hydroxylated monoclinic HfO2(-111), with 2.3 terminal OH, 2.3 bridging OH and 2.3 H2O per nm², N atom (bonded to 2 C and Hf, and to Hf of the surface) of intact adsorbed Hf(NEtMe)4, coverage 0.76 per nm² | r2SCAN ΔSCF on r2SCAN+rVV10 geometries (remark: not checked against measurements; at best metastable, as a reacted form is lower; a bond of the surface opens) | core-level N 1s binding-energy shift (relative to N bonded to 2 C and Hf in gaseous Hf(NEtMe)4) -0.06 eV | initial-state part of the N 1s shift (relative to N bonded to 2 C and Hf in gaseous Hf(NEtMe)4) 1.01 eV | final-state (screening) part of the N 1s shift (relative to N bonded to 2 C and Hf in gaseous Hf(NEtMe)4) -1.07 eV
ordered Hf0.5Zr0.5O2 (space group Pc), carbon dopant on an oxygen site next to an aluminum dopant on a hafnium site, polar orthorhombic phase, Hf and Zr in alternate (001) planes, charge 0, spin 1/2, on the O site with 2 Hf and 1 Zr at a mean 2.11 Å, about C1 symmetry, nucleus: Al with 3 O at 1.77 to 1.85 Å and 1 C at 1.93 Å, part of the defect, 1.93 Å from the atom with the most spin | HSE06 | quadrupole coupling eQVzz/h of ²⁷Al -19.3 MHz | field-gradient asymmetry η 0.55 | net spin on the atom (in its Voronoi cell) 0.012 electrons | net s spin on the atom (in its PAW sphere) -0.005 electrons | net p spin on the atom (in its PAW sphere) -0.001 electrons | net d spin on the atom (in its PAW sphere) 0.005 electrons
Si0.5Ge0.5(100) with OH on the Si atom and H on the Ge atom of every dimer, alternating sides along the row, gain peak (mostly the antisymmetric N-C stretch of CH3 bonded to N) in the infrared difference spectrum (after less before, reacting groups only, field normal to the surface, 20 cm-1 line width) of the step O-H* + Hf(NMe2)4 → O-Hf(NMe2)3* + HNMe2, supercell cross-section 1.2 nm² | r2SCAN+rVV10 (remark: not checked against measurements; one random arrangement of the alloy; the product may have lower forms) | infrared intensity gained (per cell, as that of one line of the same height) 37 km/mol
polar orthorhombic HfO2 (space group Pca2_1) with 6.25% of the cations replaced by Al and 3.12% by Mo, fully relaxed Hf29Al2MoO64 supercell, one special quasi-random structure | LDA (remark: not checked against measurements) | lattice constant a 5.181 Å | lattice constant b 4.944 Å | lattice constant c 4.978 Å
(110) surface of RuAl with 1.0 terrace Cl per nm², etch step *RuCl2 + *Cl → RuCl3(g) (the Ru is an adatom, and takes Cl from the terrace), 1.00 nm^2 surface supercell | transition-state theory on rev-vdW-DF2//r2SCAN+rVV10 (remark: not checked against measurements; its electronic state is in doubt; r2SCAN+rVV10's magnetism here may be an artefact; the products lie above the transition state) | log10 of the rate constant of crossing the barrier in s⁻¹ (25 °C) 0.6 | log10 of the rate constant of crossing the barrier in s⁻¹ (250 °C) 5.9 | log10 of the rate constant of crossing the barrier in s⁻¹ (600 °C) 8.8
α-quartz O2Si (space group P3221), oxygen vacancy next to a magnesium dopant on a silicon site, spin magnetic moments of 0 and 1 μB in charge states 0 and -1, respectively, metastable in charge state 0 | DD-r2SCAN (remark: it has rearranged away from the named sites; one vibration describes it poorly; such barriers missed their lab check, and real ones can be far lower) | Marcus capture barrier (electron capture at charge 0) 0.31 eV | Marcus capture barrier (hole capture at charge -1) 0.77 eV
cubic AlNb3 (space group Pm-3n), unsupported (111) film with a thickness of 0.64 nm, made, atomic layers: 9, termination: Al on both faces | RPBE on rescaled r2SCAN geometries (remark: not checked against measurements) | excess energy over the bulk crystal (0 K, surplus atoms referred to Al metal) 0.601 eV/atom | excess energy per nominal surface area (0 K, surplus atoms referred to Al metal) 1.72 J/m²
a single Fe adatom at an A step (with a square microfacet) of Rh(111) | r2SCAN+rVV10 (remark: this method missed its lab check on barriers; the slab's magnetism may be an artefact) | hopping barrier on the upper terrace 0.197 eV | hopping barrier along the step's foot 0.525 eV | barrier for descending the step by a hop, from its upper edge 0.554 eV | Ehrlich-Schwoebel barrier by a hop (descent saddle less terrace saddle) 0.567 eV | barrier for descending the step by exchange, from its upper edge 0.436 eV | Ehrlich-Schwoebel barrier by exchange (descent saddle less terrace saddle) 0.449 eV
monoclinic O2Zr (space group P21/c), hafnium dopant on a zirconium site next to a chlorine dopant on an oxygen site, charge 0, spin 1/2, on the O site with 3 Zr at a mean 2.09 Å, about C1 symmetry, nucleus: Hf with 6 O at 2.03 to 2.34 Å and 1 Cl at 2.42 Å, part of the defect, 4.63 Å from the atom with the most spin | PBEsol on HSE06 geometries (remark: hardly checked against measurements for such a metal; the isotropic part lacks core polarization) | isotropic ¹⁷⁷Hf hyperfine coupling a 1.23 MHz | axial ¹⁷⁷Hf hyperfine coupling b (A∥ = a + 2b) 0.14 MHz
the aqueous cleavage of the Ge-H bond of Ge(SiH3)3-H (a cluster model of SiGe) by HF2⁻ with NH4⁺, 3 further explicit waters, etchant at 1 mol/L, its parts already together, direct path with no adduct | LC-ωPBE-D3(BJ)/SMD//B3LYP-D4 (remark: this method missed its lab check) | Gibbs energy of the reactant complex relative to the separated reactants (25 °C) 22.2 kJ/mol | Gibbs energy of the transition state relative to the separated reactants (2 Ge-F bonds form, Ge-H breaks and H transfer, 25 °C) 139.4 kJ/mol | Gibbs energy of the product complex relative to the separated reactants (25 °C) 26.2 kJ/mol
gas-phase dissociative electron attachment e⁻ + TeCl(NEt2) → Te(NEt2)⁻ + Cl | CCSD(T)//ωB97X-D3(BJ) (remark: not checked against measurements) | thermochemical threshold energy at 0 K 1.01 eV
cubic AlAs, chromium dopant on an aluminum site, M_tot = 3 μ_B at q = 0, M_tot = 4 μ_B at q = -1 | HISS (remark: this method missed its lab check) | transition level above valence band (0/-1) 0.94 eV | transition level below conduction band (0/-1) 1.44 eV